hybrid DFT (HSE06) run on InGa7O12 (space group P-1) finished: net magnetic moment = 0.00 μB per atom
DFT (r2SCAN) run on Ti4NbC3N2 (space group R-3m) finished: calculated band gap = 0.00 eV
DFT (r2SCAN) run on P12Ru19Zr5 (space group P-62m) finished: density = 8.90 g/cm³, energy above competing phases = -13 meV/atom, cohesive energy = 6.13 eV/atom, states at Fermi level = 0.46 per eV per atom
DFT (r2SCAN) run on GaS6Y3 (space group Cmc21) finished: bulk modulus = 69 GPa
DFT (r2SCAN) run on B2NiW2 (011) (space group Immm), nonmagnetic calculation finished: work function = 4.69 eV
DFT (r2SCAN) run on Co3Ni7 (space group C2/m) (remark: 71% if the elements aren't told apart) finished: share of the equilibrium shape on its main form of face = 37 %
r2SCAN (on a learned potential's structures, which DFT didn't relax again where its forces were small, with any size correction from that potential's own relaxations) run on CaGd4O7 (space group P-1) (remark: here with no correction for the supercell's size) finished: migration barrier for O by vacancies in all three directions = 1.30 eV
RPA on RPBE's orbitals, for r2SCAN+rVV10's lowest face run on ilmenite-type O3TiZn finished: surface energy by the RPA = 0.69 J/m²